Simulation summary

* Ni2CoSi (1 1 1) surface [#123], slab: large: learned potential, on a structure that it relaxed and DFT didn't machine-learning force field (MLFF) adsorption energy ΔE_ads of C at a geometry relaxed only with the MLFF 2.33 eV, machine-learning force field (MLFF) adsorption energy ΔE_ads of O at a geometry relaxed only with the MLFF -0.20 eV, ΔΔE_ads(C − O) with both relaxation and energies from a machine-learning interatomic potential and no DFT relaxation 2.53 eV
* Co3Al4 (0001) surface [#166], slab: large: learned potential, on a structure that it relaxed and DFT didn't machine-learning force field (MLFF) adsorption energy ΔE_ads of C at a geometry relaxed only with the MLFF 2.16 eV, machine-learning force field (MLFF) adsorption energy ΔE_ads of O at a geometry relaxed only with the MLFF -0.75 eV, ΔΔE_ads(C − O) with both relaxation and energies from a machine-learning interatomic potential and no DFT relaxation 2.91 eV
* Fe5Si3 [P63/mcm], (0001) surface: learned potential, on a structure that it relaxed and DFT didn't machine-learning force field (MLFF) adsorption energy ΔE_ads of C at a geometry relaxed only with the MLFF 2.34 eV, machine-learning force field (MLFF) adsorption energy ΔE_ads of O at a geometry relaxed only with the MLFF -0.58 eV, ΔΔE_ads(C − O) with both relaxation and energies from a machine-learning interatomic potential and no DFT relaxation 2.92 eV
* ScMnCu4 (1 1 1) surface [#216]: learned potential, on a structure that it relaxed and DFT didn't machine-learning force field (MLFF) adsorption energy ΔE_ads of C at a geometry relaxed only with the MLFF 1.86 eV
* Ta2Mo16H3Te24 (0 0 1) surface [#2], slab: large: learned potential, on a structure that it relaxed and DFT didn't machine-learning force field (MLFF) adsorption energy ΔE_ads of C at a geometry relaxed only with the MLFF 3.46 eV, machine-learning force field (MLFF) adsorption energy ΔE_ads of O at a geometry relaxed only with the MLFF -0.41 eV, ΔΔE_ads(C − O) with both relaxation and energies from a machine-learning interatomic potential and no DFT relaxation 3.87 eV
* Mg5N3 (0 1 0) surface [#63]: learned potential, on a structure that it relaxed and DFT didn't machine-learning force field (MLFF) adsorption energy ΔE_ads of C at a geometry relaxed only with the MLFF 2.63 eV
* SrNi2Ge2 (1 0 3) surface [#139]: learned potential, on a structure that it relaxed and DFT didn't machine-learning force field (MLFF) adsorption energy ΔE_ads of C at a geometry relaxed only with the MLFF 2.84 eV, adsorption energy of CH3 predicted by a machine-learned interatomic potential on its own optimized structure, with no DFT optimization 0.63 eV, MLIP adsorption energy of C relative to that of CH3 (MLIP-relaxed structure, no DFT relaxation) 2.21 eV
* Ni2InGa (0001) surface [#194], slab: large: learned potential, on a structure that it relaxed and DFT didn't machine-learning force field (MLFF) adsorption energy ΔE_ads of C at a geometry relaxed only with the MLFF 2.41 eV, adsorption energy of CH3 predicted by a machine-learned interatomic potential on its own optimized structure, with no DFT optimization 0.52 eV, MLIP adsorption energy of C relative to that of CH3 (MLIP-relaxed structure, no DFT relaxation) 1.88 eV
* Co2NiPt3 (0 0 1) surface [#65]: learned potential, on a structure that it relaxed and DFT didn't machine-learning force field (MLFF) adsorption energy ΔE_ads of C at a geometry relaxed only with the MLFF 1.36 eV
* Pd3Se2 [R32], (10-11) surface, slab: large: learned potential, on a structure that it relaxed and DFT didn't machine-learning force field (MLFF) adsorption energy ΔE_ads of C at a geometry relaxed only with the MLFF 3.46 eV, adsorption energy of CH3 predicted by a machine-learned interatomic potential on its own optimized structure, with no DFT optimization 1.04 eV, MLIP adsorption energy of C relative to that of CH3 (MLIP-relaxed structure, no DFT relaxation) 2.42 eV
* FeCo2Ni2 (1 1 5) surface [#115]: learned potential, on a structure that it relaxed and DFT didn't machine-learning force field (MLFF) adsorption energy ΔE_ads of C at a geometry relaxed only with the MLFF 2.23 eV, machine-learning force field (MLFF) adsorption energy ΔE_ads of O at a geometry relaxed only with the MLFF -0.24 eV, ΔΔE_ads(C − O) with both relaxation and energies from a machine-learning interatomic potential and no DFT relaxation 2.46 eV
* Mg2Pt3B [P4332], (110) surface, slab: large: learned potential, on a structure that it relaxed and DFT didn't machine-learning force field (MLFF) adsorption energy ΔE_ads of C at a geometry relaxed only with the MLFF 2.69 eV, machine-learning force field (MLFF) adsorption energy ΔE_ads of O at a geometry relaxed only with the MLFF -0.86 eV, ΔΔE_ads(C − O) with both relaxation and energies from a machine-learning interatomic potential and no DFT relaxation 3.55 eV